Calculated properties

AuGaSe2 (space group P-3m1)
functional: DFT (PBEsol)
volume: 20.0 Å³ per atom